{"formula": "I2 stacking fault on (0 0 0 1) with displacement vector 1/3[1 0 -1 0] in hcp Ru", "xc": "PBEsol", "remark": "not checked against measurements", "stacking fault energy [J/m²]": 0.664}